According to PBE+D3, CuSnO2 (space group P4mm) has an electronic DOS in a window of about ±0.2 eV centered on the Fermi energy of 0.467 states/eV per atom and a ⟨v_F⟩ of 3.189 10⁵ m/s.

According to r2SCAN, Ge substituting for Al in KAlTe2 (space group I4/mcm) (under -2% of biaxial strain in the (001) plane, 1 in 8) (remark: doubtful: it includes the strain energy of another functional's geometry) has an energy of substitution of 1.91 eV.